We ran ωB97X-D3(BJ) on vapor-phase SiHCl insertion into a bond of Ga(CH3)3 producing Ga(SiHClCH3)(CH3)2 and found that its Hirshfeld charge on the Ga in the product is 0.42 e and its Hirshfeld charge on the Si in the product is 0.20 e.